Computed values

BEEF-vdW predicts that tetragonal Y4InSe3(100) surface [I4/mmm] (14.5 Å thick) has a workfunction of 3.5 eV.
vdW-DF-cx predicts that W substituting for Pt (WPt) (next to 3 Pt and 3 Te) in monoclinic Pt2Te3 [C2/m] (1/12 substitution) (remark: doubtful: it includes the strain energy of another functional's geometry) has a substitutional energy of 1.4 eV.
r2SCAN+rVV10 gives rhombohedral Rh3Sn4(10-11) surface [R-3m] (10.5 Å thick) a workfunction of 4.4 eV.
hybrid DFT (HSE06) predicts that Sr substituting for Ba (SrBa) in monoclinic BaN6 (barium azide) [P21/m] (1/4 substitution) has a calculated maximum gap around the Fermi energy of 5.100 eV and a calculated E_LUMO − E_HOMO of 5.100 eV.